DFT results

Within r²SCAN, rhombohedral As2In7P2Sb3 (R3m, rhombohedral) is found to have a ΔH_f of -0.28 eV atom⁻¹. Within r²SCAN, a neutral Si vacancy (next to 4 Si, 2 Ti and 2 V) in ZrTi2VSi8 (Amm2) (36-atom cell, from the pure elements) is found to have an energy of formation of 0.64 eV. Within LDA, a (001)-oriented surface of tetragonal Al4NiSc2Si2 (I4/mmm, tetragonal) (t_film = 9.3 Å) is found to have a work function Φ of 3.50 eV. Oxygen at the carbon position (O_C) in 2H-CSi (site fraction 1/18) was studied in r²SCAN, where its unit-cell edge length a equals 3.064 Å, its c equals 5.116 Å, its ⟨d⟩ from the doped site to its 4 NNs equals 2.006 Å and its relative variation of the volume per atom equals 0.671 %.